DFT results

[HSE06 (relaxed in HSE06) + transition-state theory with r2SCAN prefactors] missing oxygen atom in amorphous In-Ga oxide with an In-to-Ga atomic ratio of 1:5, 180-atom model no. 7 (remark: a learned potential made the glass; not checked against measurements; the highest saddle's energy is only estimated): defect diffusivity at 100 °C in charge state +2, as log10(D in cm²/s) = -19.0, defect diffusivity at 200 °C in charge state +2, as log10(D in cm²/s) = -15.6
[HISS + transition-state theory with r2SCAN prefactors] amorphous indium gallium zinc oxide (In:Ga:Zn = 1:2:1 in atomic ratio) with interstitial hydrogen, 171-atom model no. 5 (remark: a learned potential made the glass; the activation energy is too high, to judge by measurements; the highest saddle's energy is only estimated): log₁₀ D_eff (cm² s⁻¹) at 100 °C, accounting for trapping in charge state -1, with the Fermi level at the conduction-band minimum = -24.3
[HSE06 + transition-state theory with r2SCAN prefactors] interstitial hydrogen in amorphous gallium zinc oxide (Ga:Zn = 1:1), 162-atom model no. 8 (remark: a learned potential made the glass; the activation energy is too high, to judge by measurements): log₁₀ D_eff (cm² s⁻¹) at 100 °C, accounting for trapping in charge state -1, with the Fermi level at the conduction-band minimum = -15.6
[HISS + transition-state theory with r2SCAN prefactors] amorphous indium gallium magnesium oxide (In:Ga:Mg = 1:1:1 in atomic ratio) with interstitial hydrogen, 154-atom model no. 3 (remark: a learned potential made the glass; the activation energy is too high, to judge by measurements on In-Ga-Zn oxides): defect diffusivity at 100 °C in charge state +1, as log10(D in cm²/s) = -21.8, defect diffusivity at 200 °C in charge state +1, as log10(D in cm²/s) = -17.4, defect diffusivity at 300 °C in charge state +1, as log10(D in cm²/s) = -14.5, defect diffusivity at 400 °C in charge state +1, as log10(D in cm²/s) = -12.5
[HSE06 (relaxed in HSE06) + transition-state theory with r2SCAN prefactors] amorphous indium gallium zinc oxide (In:Ga:Zn = 1:1:4 in atomic ratio) with interstitial hydrogen, 156-atom model no. 4 (remark: a learned potential made the glass; the activation energy is too high, to judge by measurements): defect diffusivity at 100 °C in charge state +1, as log10(D in cm²/s) = -14.1, defect diffusivity at 200 °C in charge state +1, as log10(D in cm²/s) = -11.6, defect diffusivity at 300 °C in charge state +1, as log10(D in cm²/s) = -9.9
[HSE06 (relaxed in HSE06) + transition-state theory with r2SCAN prefactors] interstitial H in amorphous InGaZnO4 of low density (4.75 g/cm³), 168-atom sample no. 3 (remark: a learned potential made the glass; the activation energy is too high, to judge by measurements): log₁₀ D_eff (cm² s⁻¹) at 100 °C, accounting for trapping in charge state -1, with the Fermi level at the conduction-band minimum = -22.4, log₁₀ D_eff (cm² s⁻¹) at 200 °C, accounting for trapping in charge state -1, with the Fermi level at the conduction-band minimum = -18.0, log₁₀ D_eff (cm² s⁻¹) at 300 °C, accounting for trapping in charge state -1, with the Fermi level at the conduction-band minimum = -15.2, log₁₀ D_eff (cm² s⁻¹) at 400 °C, accounting for trapping in charge state -1, with the Fermi level at the conduction-band minimum = -13.2
[HISS + transition-state theory with r2SCAN prefactors] interstitial hydrogen in amorphous indium gallium oxide (In:Ga = 2:1), 180-atom model no. 3 (remark: a learned potential made the glass; the activation energy is too high, to judge by measurements): defect diffusivity at 100 °C in charge state +1, as log10(D in cm²/s) = -21.4, defect diffusivity at 200 °C in charge state +1, as log10(D in cm²/s) = -17.0
[r2SCAN + transition-state theory] an O vacancy in amorphous In-Ga oxide (In:Ga = 3:1), 180-atom sample no. 6 (remark: a learned potential made the glass; not checked against measurements; corrected for the glass's own relaxation): defect diffusivity at 100 °C in charge state +2, as log10(D in cm²/s) = -18.5, defect diffusivity at 200 °C in charge state +2, as log10(D in cm²/s) = -14.6, defect diffusivity at 300 °C in charge state +2, as log10(D in cm²/s) = -12.1, defect diffusivity at 400 °C in charge state +2, as log10(D in cm²/s) = -10.4
[HISS + transition-state theory with r2SCAN prefactors] interstitial hydrogen in amorphous indium zinc oxide (In:Zn = 2:1), mean over samples (remark: a learned potential made the glass; the activation energy is too high, to judge by measurements): defect diffusivity at 100 °C in charge state +1, as log10(D in cm²/s) = -19.4, defect diffusivity at 200 °C in charge state +1, as log10(D in cm²/s) = -15.5, defect diffusivity at 300 °C in charge state +1, as log10(D in cm²/s) = -13.0